Calculated properties

## Hf1 O4 Si1 [I4_1/amd], interstitial gold atom (Au_i)
DD-RSH-CAM results
remark: a lower state may be missing; spin-orbit coupling matters here, and is left out; the carriers may be the host's own; less sure for a partly filled d or f shell; this method missed its lab check
(+3/+2) CTL above the VBM: 2.01 eV
(+3/+2) CTL below the CBM: 6.88 eV
(+2/+1) CTL above the VBM: 2.68 eV
(+2/+1) CTL below the CBM: 6.22 eV
(+1/-1) CTL above the VBM: 5.72 eV
(+1/-1) CTL below the CBM: 3.17 eV